Formula; Space group; Theory; Result
Al3Ga2NP4; Imm2; PET-MAD-S 1.6 (machine-learned potential); "shear modulus (VRH average) 57.86 GPa; isotropic Young's modulus in the Voigt–Reuss–Hill (VRH) scheme 143.2 GPa; highest phonon frequency at q = 0 for the cell used in the calculation 572.2 1/cm; mixing energy relative to Ga5NP4 and Al5NP4 in the Imm2 structure 24.47 meV/atom; VRH Poisson's ratio 0.238; Vickers hardness H_V from an empirical formula 8.736 GPa"
rhombohedral AuBi2Sb; R-3m; SevenNet-l3i5 (machine-learned potential); "shear modulus (VRH average) 15.12 GPa; isotropic Young's modulus in the Voigt–Reuss–Hill (VRH) scheme 41.74 GPa; second-order elastic constant C11 77.43 GPa; second-order elastic constant C12 41.68 GPa; second-order elastic constant C13 53.48 GPa; second-order elastic constant C33 69.73 GPa"
orthorhombic NaTl3Br4; Cmmm; DFT-PBEsol; "shear modulus (VRH average) 7.90 GPa; isotropic Young's modulus in the Voigt–Reuss–Hill (VRH) scheme 21.02 GPa; VRH Poisson's ratio 0.330"
Ca8Y; I4/mmm; SevenNet-0 (machine-learned potential); "shear modulus (VRH average) 7.34 GPa; isotropic Young's modulus in the Voigt–Reuss–Hill (VRH) scheme 19.39 GPa; second-order elastic constant C11 29.22 GPa; second-order elastic constant C12 10.08 GPa; second-order elastic constant C13 14.67 GPa; second-order elastic constant C33 24.63 GPa"